Calculated properties

hydroxylated m-HfO2(-111) (2.3 terminal OH/nm², 2.3 bridging OH/nm²), reaction [C4H9S]* + MoO2Cl2 → Cl* + [C4H9S]MoO2Cl* at a full inhibitor layer of butanethiol (bound by BuSH + OH* → C4H9S* + H2O; 3.8 per nm²), less one molecule per cell,, surface cell area 1.31 nm², p = 10 Pa
functional: transition-state theory on optB88-vdW//r2SCAN+rVV10
remark: not checked against measurements; from a constrained structure, not a true saddle; with estimated vibrations
Arrhenius activation energy at 400 °C, relative to the adsorbed state: 0.90 eV
log10 of the forward rate constant from the adsorbed state (s⁻¹) at 400 °C: 6.5
log10 of the forward rate per site in s⁻¹ at 400 °C, ignoring the reverse reaction: 4.2

bare TiN(100), MoCl5 adsorbed on a full inhibitor layer of p-toluidine (bound by toluidine → C7H8N* + ½ H2; 5.6 per nm²), less one molecule per cell,, 1.78 nm² cell
functional: r2SCAN+rVV10
remark: the adsorbed precursor is ionized, so this holds only at about one per cell
shortest distance from the molecule's Cl to an inhibitor's H: 2.67 Å
height of the precursor Mo atom above the topmost heavy atom of the undisturbed layer: 2.4 Å
net molecular charge in the adsorbed state (Bader partitioning): -0.72 e

bare Ru(10-10), tetrakis(dimethylamido)hafnium adsorbed on a full inhibitor layer of (dimethylamino)trimethylsilane (bound by SiMe3(NMe2) → SiC5H14N* + ½ H2; 2.2 per nm²), less one molecule per cell,, 0.92 nm² cell
functional: transition-state theory on optB88-vdW//r2SCAN+rVV10
remark: not checked against measurements; crowded by its periodic images; its electronic state is in doubt; r2SCAN+rVV10's magnetism here may be an artefact; with estimated vibrations
Arrhenius activation energy of molecular desorption at 250 °C: 1.33 eV
log10(k_des/s⁻¹) for molecular desorption at 150 °C: 3.2
log10(k_des/s⁻¹) for molecular desorption at 250 °C: 6.2
log10(k_des/s⁻¹) for molecular desorption at 350 °C: 8.3

bare (110) face of tungsten, reaction Ta(NtBu)(NMe2)3 → Ta(NtBu)(NMe2)2* + NMe2* (Ta(NtBu)(NMe2)3 = (tert-butylimido)tris(dimethylamido)tantalum) at a full inhibitor layer of butanethiol (bound by BuSH → C4H9S* + ½ H2; 6.1 per nm²), surface cell area 1.48 nm², p = 10 Pa
functional: transition-state theory on r2SCAN+rVV10
remark: not checked against measurements; from a constrained structure, not a true saddle; the final products' energy is unknown; with estimated vibrations
log10 of the net rate per site in s⁻¹ at 150 °C, for this reaction in the absence of competing ones: -106.8
log10 of the net rate per site in s⁻¹ at 250 °C, for this reaction in the absence of competing ones: -87.7
log10 of the net rate per site in s⁻¹ at 350 °C, for this reaction in the absence of competing ones: -74.7